{"formula": "Sc2OS", "sg": "R-3m, #166", "xc": "r2SCAN-L", "average DOS within approximately ±0.2 eV of the Fermi level [states/eV per atom]": 0.217, "mean Fermi velocity ⟨v_F⟩ [10⁵ m/s]": 2.552}
{"formula": "Zr4PdHg", "sg": "P4/mmm, #123", "xc": "DFT (PBEsol)", "average DOS within approximately ±0.2 eV of the Fermi level [states/eV per atom]": 0.803}
{"formula": "LiSrZnF6", "sg": "P312, #149", "case": "+1.5% isotropic strain within the (0001) plane", "xc": "DFT (PBEsol)", "average DOS within approximately ±0.2 eV of the Fermi level [states/eV per atom]": 1.062, "total energy per atom referenced to zero strain [meV per atom]": 1.476, "direction-averaged in-plane stress σ_ip (positive for tension) [GPa]": 1.119}
{"formula": "SbAlPAs", "sg": "Cc, #9", "case": "lattice fixed to that of TlAlPAs", "xc": "HSE06 hybrid DFT", "average DOS within approximately ±0.2 eV of the Fermi level [states/eV per atom]": 0.168}
{"formula": "Ti4InO2S", "sg": "P-6m2, #187", "xc": "HSE06 hybrid DFT", "remark": "doubtful: the average over energy may be far from the value at the Fermi level itself, and can even change the other way", "average DOS within approximately ±0.2 eV of the Fermi level [states/eV per atom]": 0.545}
{"formula": "TaRh", "sg": "P4/nmm", "xc": "r2SCAN meta-GGA", "average DOS within approximately ±0.2 eV of the Fermi level [states/eV per atom]": 0.801, "mean Fermi velocity ⟨v_F⟩ [10⁵ m/s]": 3.503, "direction-averaged ω_p [eV]": 5.527, "intraband plasma energy for polarisation parallel to the basal plane [eV]": 6.254, "c-axis Drude plasma frequency [eV]": 3.663, "orientation-averaged ρλ product [10⁻¹⁶ Ω m²]": 8.388}
{"formula": "TaC2", "sg": "P6/mmm, #191", "xc": "rev-vdW-DF2", "average DOS within approximately ±0.2 eV of the Fermi level [states/eV per atom]": 0.456, "mean Fermi velocity ⟨v_F⟩ [10⁵ m/s]": 7.620}
{"formula": "beta-WB", "case": "uniaxially strained by -1.2% along [010]", "xc": "r2SCAN-L", "average DOS within approximately ±0.2 eV of the Fermi level [states/eV per atom]": 0.390, "mean Fermi velocity ⟨v_F⟩ [10⁵ m/s]": 6.685, "total energy per atom referenced to zero strain [meV per atom]": 1.952, "uniaxial normal stress (compression negative) [GPa]": -4.829}
{"formula": "VRu2Zn", "sg": "P4/mmm, #123", "case": "12 GPa", "xc": "PBEsol+SOC", "average DOS within approximately ±0.2 eV of the Fermi level [states/eV per atom]": 0.653, "mean Fermi velocity ⟨v_F⟩ [10⁵ m/s]": 3.517}
{"formula": "ScSnTe", "sg": "P4/nmm, #129", "case": "-0.5% isotropic strain within the (001) plane", "xc": "TM", "average DOS within approximately ±0.2 eV of the Fermi level [states/eV per atom]": 0.478, "total energy per atom referenced to zero strain [meV per atom]": 0.686, "direction-averaged in-plane stress σ_ip (positive for tension) [GPa]": -0.802}
{"formula": "ScZr2", "sg": "I4/mmm, #139", "xc": "r2SCAN meta-GGA", "average DOS within approximately ±0.2 eV of the Fermi level [states/eV per atom]": 1.571, "direction-averaged ω_p [eV]": 3.862, "intraband plasma energy for polarisation parallel to the basal plane [eV]": 4.007, "c-axis Drude plasma frequency [eV]": 3.554, "orientation-averaged ρλ product [10⁻¹⁶ Ω m²]": 9.957, "in-plane ρλ product [10⁻¹⁶ Ω m²]": 9.172}
{"formula": "CeFeGe3", "sg": "I4mm", "case": "-1% uniaxial strain along [001]", "xc": "DFT-LDA", "remark": "doubtful: the average over energy may be far from the value at the Fermi level itself, and can even change the other way", "average DOS within approximately ±0.2 eV of the Fermi level [states/eV per atom]": 1.206}
{"formula": "Zr3Ti3Ge2As", "sg": "P-62m, #189", "xc": "HISS", "average DOS within approximately ±0.2 eV of the Fermi level [states/eV per atom]": 0.193}
{"formula": "SnGe4C", "sg": "I-4m2", "xc": "WC", "average DOS within approximately ±0.2 eV of the Fermi level [states/eV per atom]": 0.254}
{"formula": "VRuPtAu", "sg": "Pmmm, #47", "case": "-1.5% isotropic strain within the (100) plane", "xc": "SOGGA", "average DOS within approximately ±0.2 eV of the Fermi level [states/eV per atom]": 0.988, "mean Fermi velocity ⟨v_F⟩ [10⁵ m/s]": 2.753, "spin polarisation of the electronic states near the Fermi level [%]": 48.67, "maximum local spin moment [μ_B]": 0.833, "total energy per atom referenced to zero strain [meV per atom]": 7.959, "direction-averaged in-plane stress σ_ip (positive for tension) [GPa]": -5.997}
{"formula": "ZnMgPtSb", "sg": "F-43m, #216", "xc": "DFT-LDA", "average DOS within approximately ±0.2 eV of the Fermi level [states/eV per atom]": 0.444, "mean Fermi velocity ⟨v_F⟩ [10⁵ m/s]": 7.663}
{"formula": "IrCu2Ga", "sg": "P4/mmm, #123", "xc": "r2SCAN meta-GGA", "average DOS within approximately ±0.2 eV of the Fermi level [states/eV per atom]": 0.271, "mean Fermi velocity ⟨v_F⟩ [10⁵ m/s]": 6.567}
{"formula": "Ti2H", "sg": "C2/m, #12", "xc": "r2SCAN meta-GGA", "average DOS within approximately ±0.2 eV of the Fermi level [states/eV per atom]": 1.014, "mean Fermi velocity ⟨v_F⟩ [10⁵ m/s]": 3.566, "direction-averaged ω_p [eV]": 5.637, "orientation-averaged ρλ product [10⁻¹⁶ Ω m²]": 5.985}
{"formula": "Hf3TaC4", "sg": "P4/mmm", "xc": "DFT (PBEsol)", "average DOS within approximately ±0.2 eV of the Fermi level [states/eV per atom]": 0.193, "polycrystalline shear modulus in the Voigt-Reuss-Hill approximation [GPa]": 208.2, "aggregate Young's modulus Y (VRH) [GPa]": 497.5, "elastic stiffness constant C11 [GPa]": 537.5, "elastic stiffness constant C12 [GPa]": 165.8, "elastic stiffness constant C13 [GPa]": 110.0}
{"formula": "BaZn2InSn", "sg": "I-4m2", "case": "on the lattice of BaAu2InSn", "xc": "HSE06 hybrid DFT", "average DOS within approximately ±0.2 eV of the Fermi level [states/eV per atom]": 0.352}
{"formula": "ZrNbN2", "sg": "Pmmn", "xc": "HISS+SOC", "average DOS within approximately ±0.2 eV of the Fermi level [states/eV per atom]": 0.333}
{"formula": "Y2PtCu", "sg": "Fm-3m, #225", "xc": "HSE06 hybrid DFT", "average DOS within approximately ±0.2 eV of the Fermi level [states/eV per atom]": 0.459, "mean Fermi velocity ⟨v_F⟩ [10⁵ m/s]": 7.558}
{"formula": "La3ZnIn2", "sg": "P4/mmm", "case": "+2.25% biaxial strain in the (001) plane", "xc": "DFT-LDA", "average DOS within approximately ±0.2 eV of the Fermi level [states/eV per atom]": 0.879, "total energy per atom referenced to zero strain [meV per atom]": 3.985, "direction-averaged in-plane stress σ_ip (positive for tension) [GPa]": 1.076}
{"formula": "CuPd", "sg": "P-6m2, #187", "xc": "HSE06 hybrid DFT", "average DOS within approximately ±0.2 eV of the Fermi level [states/eV per atom]": 0.314, "mean Fermi velocity ⟨v_F⟩ [10⁵ m/s]": 9.787}